non-crystalline Al₂O₃, reaction Al-O + HBr → Al-Br + H-O of one molecule with one Al-O bond, reactant complex, one representative bond of original length 1.74 Å between the attacked Al (bound to 4 O) and the leaving O (bound to 3 Al, at 114° and 116° to the bond) | r2SCAN+rVV10 (remark: a learned potential made the glass; other bonds change too) | distance from the attacked Al to the leaving O 1.74 Å | distance from the attacked Al to the molecule's Br 3.27 Å | distance from the molecule's Br to the transferred H 1.44 Å | distance from the leaving O to the transferred H 3.89 Å
non-crystalline Zr₂Al₂O₇, reaction Al-O + HF → Al-F + H-O of one molecule with one Al-O bond, at one 1.85 Å bond picked as typical, with the attacked Al bonded to 6 O, and the leaving O to 2 Al and 1 Zr at angles of 111° and 114° to the bond, in the product | r2SCAN+rVV10 (remark: a learned potential made the glass; other bonds change too; the molecule falls apart with no barrier; the attacked bond doesn't fully break) | distance from the attacked Al to the leaving O 1.94 Å | distance from the attacked Al to the molecule's F 1.86 Å | distance from the molecule's F to the transferred H 2.29 Å | distance from the leaving O to the transferred H 1.01 Å
non-crystalline HfAl₂O₅, reaction Al-O + H2O → Al-OH + H-O of one molecule with one Al-O bond, at one 1.75 Å bond picked as typical, with the attacked Al bonded to 4 O, and the leaving O to 1 Al and 2 Hf at angles of 96° and 126° to the bond, in the product | r2SCAN+rVV10 (remark: a learned potential made the glass; other bonds change too; the attacked bond doesn't fully break) | distance from the attacked Al to the leaving O 1.81 Å | distance from the attacked Al to the molecule's O 2.03 Å | distance from the molecule's O to the transferred H 2.73 Å | distance from the leaving O to the transferred H 1.00 Å
non-crystalline MgAl₂O₄, reaction Al-O + H2O → Al-OH + H-O of one molecule with one Al-O bond, molecular precursor state for attack at Al bonded to 4 O, leaving O bonded to 3 Al at 112° and 131° to the target bond, a single 1.83 Å bond selected for low TS energy | r2SCAN+rVV10 (remark: a learned potential made the glass; other bonds change too) | distance from the attacked Al to the leaving O 3.07 Å | distance from the attacked Al to the molecule's O 2.19 Å | distance from the molecule's O to the transferred H 0.99 Å | distance from the leaving O to the transferred H 2.44 Å
non-crystalline Al₂SiO₅, reaction Al-O + HF → Al-F + H-O of one molecule with one Al-O bond, at one 1.72 Å bond picked for a low transition state, with the attacked Al bonded to 4 O, and the leaving O to 1 Si and 1 Al at an angle of 121° to the bond, with the molecule beside it, before it reacts | r2SCAN+rVV10 (remark: a learned potential made the glass) | distance from the attacked Al to the leaving O 1.76 Å | distance from the attacked Al to the molecule's F 2.16 Å | distance from the molecule's F to the transferred H 0.99 Å | distance from the leaving O to the transferred H 1.62 Å